Simulation summary

[GW (G₀W₀@PBE)] Ga₃P₂As (space group P3m1), on the lattice of Al3P2As: calculated minimum direct band gap = 1.693 eV